| crystal | symmetry | measured | theory | formation energy from the elements [eV/atom] |
|---|---|---|---|---|
| Ti2FeCo3 | P-3m1 | - | r²SCAN | -0.33 |
| CsRbPbSe$_2$ | C2/m, No. 12 | - | r²SCAN+rVV10 | -1.00 |
| Cs$_3$Ag$_3$Sb$_2$ | R$\bar{3}$m, No. 166 | - | r²SCAN+rVV10 | -0.42 |
| TaCoRuGa | F$\bar{4}$3m, No. 216 | - | r²SCAN | -0.44 |
| C$_{18}$H$_{14}$Te | C2/c, No. 15 | - | r²SCAN+rVV10 | 0.15 |
| Na2RhF5 | Cmcm | - | r²SCAN | -2.40 |
| Bi$_2$Se$_3$ | P2$_1$/m, No. 11 | Bi2Se3 (R-3m): formation enthalpy = -33.5 kcal/mol (298 K, high-temperature calorimetry) | r²SCAN+rVV10 | -0.43 |
| Ti$_3$FeNi$_2$ | Cmmm, No. 65 | - | r²SCAN | -0.30 |
| LaSc2Fe | P4/mmm | - | r²SCAN | 0.08 |
| CaZnSi$_2$ | Cmcm, No. 63 | - | r²SCAN | -0.31 |
| PtTe$_2$ | P6$_3$mc, No. 186 | PtTe2 (P-3m1): formation enthalpy = -14 kcal/mol, or -0.202 eV/atom (298 K) | r²SCAN+rVV10 | -0.41 |
| Hf$_5$Mn$_4$Ir | P4/mmm, No. 123 | - | r²SCAN | -0.24 |
| Ag3Ni(PO4)2 | C2/m | - | r²SCAN+U | -1.56 |
| Rb$_3$La(PO$_4$)$_2$ | P$\bar{3}$m1, No. 164 | - | r²SCAN | -2.76 |
| TlPb$_2$NpO$_8$ | Cmmm, No. 65 | - | r²SCAN | -1.59 |
| Cs$_3$CrS$_3$ | Cmce, No. 64 | - | r²SCAN+rVV10 | -1.25 |